When SrGa₂B₂O₇ in #63 is calculated with PBEsol, Reuss's bound at 300 K, the Reuss bulk modulus at 300 K by PBEsol is 82 GPa.